Simulation summary

## tetragonal Pt2CuAl (space group P4/mmm, No. 123), In_Cu, 25% In
SOGGA results
D(E) averaged from about 0.4 eV below to about 0.4 eV above E_F: 0.240 states/eV per atom

## triclinic La26As13Te11Br2 (space group P1, No. 1), close pair
GGA-PBEsol results
D(E) averaged from about 0.4 eV below to about 0.4 eV above E_F: 0.509 states/eV per atom
defect–defect interaction energy (negative if attractive): 0.041 eV

## TiPd6Ni (space group P4/mmm)
BEEF-vdW results
D(E) averaged from about 0.4 eV below to about 0.4 eV above E_F: 1.280 states/eV per atom

## tetragonal Sr2Pt3PdAl4 (space group P-4m2, No. 115), neutral V_Pt (4-fold site), 30-atom cell
LDA results
D(E) averaged from about 0.4 eV below to about 0.4 eV above E_F: 0.492 states/eV per atom

## monoclinic Ti2TaCo7Pt2 (space group P2/m, No. 10)
HSE results
D(E) averaged from about 0.4 eV below to about 0.4 eV above E_F: 0.353 states/eV per atom

## tetragonal CaY2In9 (space group P4/mmm, No. 123), Mg_In (site 1 of 4), 1 in 18
r2SCAN-L results
D(E) averaged from about 0.4 eV below to about 0.4 eV above E_F: 0.434 states/eV per atom

## hexagonal Nb2Mn3Al (space group P63/mmc, No. 194)
optB88-vdW results
D(E) averaged from about 0.4 eV below to about 0.4 eV above E_F: 1.177 states/eV per atom
spin polarization near E_F: 42.02 %
maximum local spin moment: 0.854 Bohr magnetons

## PtAu2 (space group I4/mmm)
revTPSS results
D(E) averaged from about 0.4 eV below to about 0.4 eV above E_F: 0.481 states/eV per atom